DFT results

Within optB88-vdW//rev-vdW-DF2, the reaction Rh(EtCp)(cod)* → Rh(cod)* + (EtCp)* on Rh(111) precovered with 5.7 NH per nm² (1.57 nm² cell, cod: 1,5-cyclooctadiene) (remark: the same calculation in rev-vdW-DF2 missed its lab check on clean surfaces' barriers; the saddle is mainly another motion than the bond's breaking) is found to have an E_a from the adsorbed reactant of 1.32 eV.

Within rev-vdW-DF2, the reaction Ir(hfac)(CO)2* → Ir(hfac)(CO)* + CO* on Ir(211) precovered with 2.2 B per nm² (1.82 nm² cell, hfac: hexafluoroacetylacetonate) (remark: this method missed its lab check on clean surfaces' barriers) is found to have an E_a from the adsorbed reactant of 0.22 eV and a TS energy vs. gas-phase reactant of -3.12 eV.

Within r2SCAN+rVV10//rev-vdW-DF2, the reaction CH3CH2OH* → CH3CH2O* + H* on Mo(110) precovered with 10.7 CO per nm² (1.12 nm² cell) (remark: the same calculation in rev-vdW-DF2 missed its lab check on clean surfaces' barriers) is found to have an E_a from the adsorbed reactant of 0.41 eV, an activation energy of the reverse reaction from the separately adsorbed products of 1.60 eV and a ΔE_a,app (covered − clean), with gas-phase reference states of 0.51 eV.

Within rev-vdW-DF2, the surface step Ru(acac)3* → Ru(acac)2* + acac* on a slab of Ru(10-15) carrying 1.2 preadsorbed acetylacetonate per nm² (1.69 nm² cell, acac: acetylacetonate) (remark: this method missed its lab check on clean surfaces' barriers; the barrier may be far too high, as the path may not begin at the reactant's lowest pose) is found to have an E_a from the adsorbed reactant of 0.61 eV, a TS energy vs. gas-phase reactant of -3.97 eV and a ΔE_a,app (covered − clean), with gas-phase reference states of 0.99 eV.